First-principles data

Hf0.5Zr0.5O2 + 6.25 at.% Si (cation basis), orthorhombic Pbca, antipolar, polar-phase (001) in-plane lattice, ε_∥ = -3%, this phase in its lowest-energy epitaxial orientation, single quasirandom Hf15Zr15Si2O64 supercell by r²SCAN+rVV10 (remark: not checked against measurements) => shortest cell edge in the pseudocubic setting 4.872 Å, length of the middle pseudocubic axis 5.135 Å, maximum pseudocubic lattice parameter 5.225 Å
(Lu, Ta) co-doped monoclinic ZrO2 (P21/c) with 6.25% Lu and 6.25% Ta on the cation sites, fully relaxed, single Zr28Lu2Ta2O64 SQS by PBEsol (remark: not checked against measurements) => shortest cell edge in the pseudocubic setting 5.127 Å, length of the middle pseudocubic axis 5.210 Å, maximum pseudocubic lattice parameter 5.294 Å
non-polar orthorhombic (Pbcn) HfO2 with Fe on 12.5% of the cation sites and compensating vacancies on 3.12% of the O sites, stress-free, one quasi-random Hf28Fe4O62 cell by PBEsol (remark: not checked against measurements) => shortest cell edge in the pseudocubic setting 4.915 Å, length of the middle pseudocubic axis 5.165 Å, maximum pseudocubic lattice parameter 5.608 Å
HfO2:Ca (Pca2₁, 3.12% cation-site substitution, 1.56% of O sites vacant for charge balance), polar-phase (001) in-plane lattice, ε_∥ = -1%, this phase in its lowest-energy epitaxial orientation, single quasirandom Hf31CaO63 supercell by r²SCAN+rVV10 (remark: not checked against measurements) => shortest cell edge in the pseudocubic setting 4.971 Å, length of the middle pseudocubic axis 5.096 Å, maximum pseudocubic lattice parameter 5.183 Å
polar orthorhombic (Pca21) Hf0.5Zr0.5O2 with Sc on 6.25% of the cation sites and compensating vacancies on 1.56% of the O sites, clamped to the polar phase's (111) plane at -3% biaxial strain, in its own lowest orientation, one quasi-random Hf15Zr15Sc2O63 cell by PBEsol (remark: not checked against measurements) => shortest cell edge in the pseudocubic setting 4.991 Å, length of the middle pseudocubic axis 5.024 Å, maximum pseudocubic lattice parameter 5.162 Å
tetragonal (P42/nmc) HfO2 with Gd on 6.25% of the cation sites and compensating vacancies on 1.56% of the O sites, clamped to the polar phase's (111) plane at -3% biaxial strain, in its own lowest orientation, one quasi-random Hf30Gd2O63 cell by PBEsol (remark: not checked against measurements; the tetragonal cell is distorted, and is tetragonal only on average) => shortest cell edge in the pseudocubic setting 5.119 Å, length of the middle pseudocubic axis 5.139 Å, maximum pseudocubic lattice parameter 5.260 Å
Gd-doped tetragonal (P42/nmc) HfO2 with Gd on 6.25% of cation sites and compensating vacancies on 1.56% of O sites, fully relaxed, single Hf30Gd2O63 SQS by LDA (remark: not checked against measurements) => shortest cell edge in the pseudocubic setting 5.024 Å, length of the middle pseudocubic axis 5.038 Å, maximum pseudocubic lattice parameter 5.085 Å
antipolar orthorhombic (Pbca) HfO2 with Ce on 9.38% of the cation sites, stress-free, one quasi-random Hf29Ce3O64 cell by PBEsol => shortest cell edge in the pseudocubic setting 5.037 Å, length of the middle pseudocubic axis 5.089 Å, maximum pseudocubic lattice parameter 5.243 Å
monoclinic (P21/c) ZrO2 with Ce on 6.25% of the cation sites, with the dopants filling adjacent cation planes in turn, normal to the polar phase's c axis, stress-free, Zr30Ce2O64 cell by r2SCAN => shortest cell edge in the pseudocubic setting 5.182 Å, length of the middle pseudocubic axis 5.243 Å, maximum pseudocubic lattice parameter 5.362 Å
t-phase Hf0.5Zr0.5O2 (space group P42/nmc) with 12.5 cation% La and 6.25 cation% W, fully relaxed, single Hf13Zr13La4W2O64 SQS by LDA (remark: not checked against measurements; the tetragonal cell is distorted, and is tetragonal only on average) => shortest cell edge in the pseudocubic setting 5.064 Å, length of the middle pseudocubic axis 5.139 Å, maximum pseudocubic lattice parameter 5.251 Å
Hf0.5Zr0.5O2 with the tetragonal P42/nmc structure, polar-phase (111) in-plane lattice, ε_∥ = -2%, this phase in its lowest-energy epitaxial orientation, single quasirandom Hf16Zr16O64 supercell by PBEsol (remark: not checked against measurements; the tetragonal cell is distorted, and is tetragonal only on average) => shortest cell edge in the pseudocubic setting 5.114 Å, length of the middle pseudocubic axis 5.117 Å, maximum pseudocubic lattice parameter 5.260 Å
t-phase ZrO2 (space group P42/nmc) with 6.25 cation% Si, polar-phase (111) in-plane lattice, ε_∥ = -1%, this phase in its lowest-energy epitaxial orientation, single quasirandom Zr30Si2O64 supercell by PBEsol (remark: not checked against measurements) => shortest cell edge in the pseudocubic setting 5.045 Å, length of the middle pseudocubic axis 5.050 Å, maximum pseudocubic lattice parameter 5.226 Å
ZrO2 + 6.25 at.% Ti (cation basis), orthorhombic Pbca, antipolar, polar-phase (001) in-plane lattice, ε_∥ = -1%, this phase in its lowest-energy epitaxial orientation, single quasirandom Zr30Ti2O64 supercell by r2SCAN (remark: not checked against measurements) => shortest cell edge in the pseudocubic setting 5.002 Å, length of the middle pseudocubic axis 5.095 Å, maximum pseudocubic lattice parameter 5.235 Å
monoclinic (P21/c) Hf0.5Zr0.5O2 with In on 12.5% of the cation sites and Ta on 12.5% of the cation sites, stress-free, one quasi-random Hf12Zr12In4Ta4O64 cell by PBEsol (remark: not checked against measurements) => shortest cell edge in the pseudocubic setting 5.104 Å, length of the middle pseudocubic axis 5.185 Å, maximum pseudocubic lattice parameter 5.279 Å
antipolar orthorhombic (Pbca) ZrO2 with Y on 6.25% of the cation sites and compensating vacancies on 1.56% of the O sites, with the dopants filling adjacent cation planes in turn, normal to the polar phase's b axis, fully relaxed Zr30Y2O63 supercell by PBEsol => shortest cell edge in the pseudocubic setting 5.039 Å, length of the middle pseudocubic axis 5.098 Å, maximum pseudocubic lattice parameter 5.259 Å
In-doped tetragonal (P42/nmc) ZrO2 with In on 6.25% of cation sites and compensating vacancies on 1.56% of O sites, polar-phase (111) in-plane lattice, ε_∥ = +2%, this phase in its lowest-energy epitaxial orientation, single quasirandom Zr30In2O63 supercell by LDA (remark: not checked against measurements; the tetragonal cell is distorted, and is tetragonal only on average) => shortest cell edge in the pseudocubic setting 5.075 Å, length of the middle pseudocubic axis 5.078 Å, maximum pseudocubic lattice parameter 5.177 Å
P21/c monoclinic phase of Hf0.5Zr0.5O2 with Sn dopants occupying 37.5% of cation sites, fully relaxed, single Sn12Hf10Zr10O64 SQS by r²SCAN+rVV10 (remark: not checked against measurements; the monoclinic phase is strongly distorted) => shortest cell edge in the pseudocubic setting 5.026 Å, length of the middle pseudocubic axis 5.141 Å, maximum pseudocubic lattice parameter 5.472 Å
Tb-doped m-HfO2 (P21/c), 12.5 cat% Tb, with 3.12% compensating O vacancies, fully relaxed, single Hf28Tb4O62 SQS by HSE06 (remark: not checked against measurements) => shortest cell edge in the pseudocubic setting 5.178 Å, length of the middle pseudocubic axis 5.207 Å, maximum pseudocubic lattice parameter 5.333 Å
Al-doped tetragonal (P42/nmc) HfO2 with Al on 6.25% of cation sites and compensating vacancies on 1.56% of O sites, polar-phase (111) in-plane lattice, ε_∥ = -1%, this phase in its lowest-energy epitaxial orientation, single quasirandom Hf30Al2O63 supercell by PBEsol (remark: not checked against measurements; the tetragonal cell is distorted, and is tetragonal only on average) => shortest cell edge in the pseudocubic setting 5.041 Å, length of the middle pseudocubic axis 5.044 Å, maximum pseudocubic lattice parameter 5.174 Å
HfO2 in space group Pca2₁ (No. 29), in-plane lattice fixed to the polar phase's (011) plane at -1% biaxial strain, most stable orientation of this phase by LDA (remark: not checked against measurements) => shortest cell edge in the pseudocubic setting 4.979 Å, length of the middle pseudocubic axis 4.991 Å, maximum pseudocubic lattice parameter 5.131 Å
t-phase HfO2 (space group P42/nmc) with 6.25 cation% Ce, polar-phase (001) in-plane lattice, ε_∥ = +2%, this phase in its lowest-energy epitaxial orientation, single quasirandom Hf30Ce2O64 supercell by r²SCAN+rVV10 (remark: not checked against measurements; the tetragonal cell is distorted, and is tetragonal only on average) => shortest cell edge in the pseudocubic setting 5.126 Å, length of the middle pseudocubic axis 5.147 Å, maximum pseudocubic lattice parameter 5.357 Å
monoclinic (P21/c) HfO2 with Sc on 18.8% of the cation sites and compensating vacancies on 4.69% of the O sites, stress-free, one quasi-random Hf26Sc6O61 cell by r2SCAN (remark: not checked against measurements) => shortest cell edge in the pseudocubic setting 5.136 Å, length of the middle pseudocubic axis 5.159 Å, maximum pseudocubic lattice parameter 5.279 Å
t-phase Hf0.5Zr0.5O2 (space group P42/nmc) with 12.5 cation% Lu and 12.5 cation% Ta, fully relaxed, single Hf12Zr12Lu4Ta4O64 SQS by r²SCAN+rVV10 (remark: not checked against measurements) => shortest cell edge in the pseudocubic setting 5.079 Å, length of the middle pseudocubic axis 5.091 Å, maximum pseudocubic lattice parameter 5.180 Å
ZrO2:Gd (Pca2₁, 6.25% cation-site substitution, 1.56% of O sites vacant for charge balance), polar-phase (001) in-plane lattice, ε_∥ = +3%, this phase in its lowest-energy epitaxial orientation, single quasirandom Zr30Gd2O63 supercell by r²SCAN+rVV10 (remark: not checked against measurements) => shortest cell edge in the pseudocubic setting 4.994 Å, length of the middle pseudocubic axis 5.240 Å, maximum pseudocubic lattice parameter 5.435 Å